First-principles data

With rVV10, we obtain for GeBiGaTe4 (space group C2/m, monoclinic) a softest optical mode frequency at q = 0 (negative if unstable) of -54.65 cm⁻¹. With PET-OMat-S (machine-learned potential), we obtain for PbSn2Se2Te (space group P3m1, trigonal) a softest optical mode frequency at q = 0 (negative if unstable) of 21.81 cm⁻¹. With PET-MAD-S 1.6 (machine-learned potential), we obtain for BaAgGaGe2 (space group I-4m2, tetragonal) a softest optical mode frequency at q = 0 (negative if unstable) of 26.48 cm⁻¹. With PET-MAD-S 1.6 (machine-learned potential), we obtain for TaPt (space group Cmcm, orthorhombic) a softest optical mode frequency at q = 0 (negative if unstable) of 91.81 cm⁻¹. Calculations on La9Ga4 (space group I4/m) with SevenNet-l3i5 (machine-learned potential) yield a softest optical mode frequency at q = 0 (negative if unstable) of 27.08 cm⁻¹. Calculations on K2Pb2AsSb (space group P3m1, trigonal) with MACE-MPA-0 (machine-learned potential) yield a softest optical mode frequency at q = 0 (negative if unstable) of 24.54 cm⁻¹. With PET-MAD-S 1.6 (machine-learned potential), we obtain for HgIn4P4S (space group R3m, rhombohedral) a softest optical mode frequency at q = 0 (negative if unstable) of 20.78 cm⁻¹. With SevenNet-l3i5 (machine-learned potential), we obtain for NbWGe2Si2 (space group C2/m, monoclinic) a softest optical mode frequency at q = 0 (negative if unstable) of 123.5 cm⁻¹. Calculations on ScTiCu4Al2 (space group I41/amd, tetragonal) with MACE-MPA-0 (machine-learned potential) yield a softest optical mode frequency at q = 0 (negative if unstable) of 68.62 cm⁻¹. With GGA-PBEsol, we obtain for Ca6AgGa5 (space group Cmmm, orthorhombic) a softest optical mode frequency at q = 0 (negative if unstable) of 45.20 cm⁻¹. With GGA-PBEsol, we obtain for Cu2HgGeSe2Te2 (space group Fmm2, orthorhombic) a softest optical mode frequency at q = 0 (negative if unstable) of 30.87 cm⁻¹. Calculations on YNbAsO (space group P4/nmm, tetragonal) with GGA-PBEsol yield a softest optical mode frequency at q = 0 (negative if unstable) of 73.48 cm⁻¹. Calculations on CaMg2Cu2 (space group I4/mmm, tetragonal) with PET-MAD-S 1.6 (machine-learned potential) yield a softest optical mode frequency at q = 0 (negative if unstable) of 118.5 cm⁻¹. Calculations on Rb2LiRhH6 (space group P-3m1, trigonal) with LDA yield a softest optical mode frequency at q = 0 (negative if unstable) of 61.78 cm⁻¹. Calculations on Na4AgI5 (space group R-3m) with GGA-PBEsol yield a softest optical mode frequency at q = 0 (negative if unstable) of 27.43 cm⁻¹. With GGA-PBEsol, we obtain for CuSbS (space group Pnma) a softest optical mode frequency at q = 0 (negative if unstable) of 23.95 cm⁻¹.